DFT results

SrPbCl2I2 (P-1) / r²SCAN+rVV10 / enthalpy of formation: -1.87 eV atom⁻¹
trigonal ordered Mg0.375Zn0.625S0.875Se0.125 (P3m1, #156) / PET-MAD-S 1.6 (machine-learned potential) / C44: 22.08 GPa / Poisson's ratio from the Hill-averaged bulk and shear moduli: 0.320 / polycrystalline P-wave velocity: 5.436 km s⁻¹ / transverse sound velocity vt of the polycrystalline aggregate: 2.797 km s⁻¹ / ΘD (elastic): 337.4 K
tetragonal ordered Hf0.5Zr0.5CoAs (P-4m2, #115) / DFT (r2SCAN) / hole effective mass (harmonic mean over directions): 1.196 m_0
tetragonal ordered Zr0.5Ti0.5Ir3 (P4/mmm, #123) / DFT (PBEsol) / compression modulus: 310 GPa
cubic Co2GeTi (Fm-3m, #225), +1% biaxial strain in the (110) plane / DFT (PBEsol) / density of states within about 0.2 eV of the Fermi energy: 0.406 states/eV per atom / average Fermi velocity: 2.569 10⁵ m/s / degree of spin polarisation around EF: 27.39 % / largest single-site spin moment (m_max): 1.017 μB / strain-induced change in total energy: 2.704 meV per atom / average in-plane normal stress (+ tensile, − compressive): 3.590 GPa
trigonal OsTi2 (P-3m1, #164) / DFT (r2SCAN) (remark: without LO-TO splitting) / highest-frequency Γ mode without LO–TO splitting: 320 cm-1
Ca3Nb2O8 (C2/m) / DFT (r2SCAN) / mean Nb-site bond distance (CN = 4): 1.850 Å
wurtzite AlAs (P63mc) / hybrid DFT (HSE06) / calculated band gap Eg: 2.42 eV; vs measured: AlAs (F-43m): band gap 2.16 eV (298 K)